formula & case & method & remark & Ga 2p3/2 BE shift from the substrate signal [eV] & Ga 2p3/2 initial-state shift vs. the substrate line [eV] & Ga 2p3/2 XPS shift due to final-state effects, measured from the substrate's own peak [eV] \\
\hline
bare amorphous InGaZnO4 & surface Ga atom (bonded to 3 O, and to Cl of the adsorbate; 1.1 Å below the adsorbate-free surface's top heavy atom) beside reacted SiHCl3 (split into Cl2HSi (on O and Zn) and Cl (on Ga)), coverage 0.86 per nm² & r²SCAN ΔSCF on r²SCAN+rVV10 geometries & its lab check passed, but had no case like this; one small patch, and a learned potential made the glass; other products may be lower & 0.70 & 0.40 & 0.30 \\